Calculated properties

| formula | space group | case | functional | EA [eV] |
|---|---|---|---|---|
| In3As2Sb | I-4m2 | (100) surface, 8.9 Å film | PBEsol | 4.0 |
| 1T-HfSe2 | P-3m1 | sheet, 1 layer | LDA | 5.2 |
| (100) tetragonal ordered PbS₀.₅Se₀.₅ surface | P4/nmm | film 4.2 angstroms in thickness | LDA | 3.6 |
| (010) monoclinic ordered Mg₀.₅Zn₀.₅O surface | C2/m | film 4.5 angstroms in thickness | PW91 | 3.9 |